Relaxed structures from a DFT study of the gas-phase ligand exchange In(CH3)3 + SiCl(CH3)3 → In(CH3)2Cl + Si(CH3)4

They can include metastable forms and fragments. Learned potentials proposed many of the starting structures.

The reactants' complex (6 C, 1 Cl, 18 H, 1 In and 1 Si atoms, singlet), relaxed in ωB97X-D3(BJ):
27
pbc="F F F"
In -0.473 -1.74 1.181
C -2.422 -2.659 1.235
H -3.151 -2.013 1.749
H -2.794 -2.865 0.22
H -2.382 -3.617 1.78
C 0.2 -0.597 2.885
H -0.032 -1.131 3.821
H -0.329 0.369 2.92
H 1.282 -0.396 2.864
C 0.922 -2.38 -0.343
H 1.316 -3.377 -0.081
H 0.42 -2.475 -1.319
H 1.786 -1.707 -0.456
C 0.629 0.7 -2.603
H 1.478 1.232 -3.065
H -0.2 0.681 -3.327
H 0.939 -0.336 -2.402
Si 0.125 1.556 -1.037
C 1.451 1.524 0.259
H 2.318 2.109 -0.09
H 1.096 1.961 1.204
H 1.787 0.498 0.462
C -0.514 3.273 -1.346
H 0.288 3.906 -1.76
H -0.869 3.736 -0.413
H -1.347 3.262 -2.065
Cl -1.523 0.483 -0.273
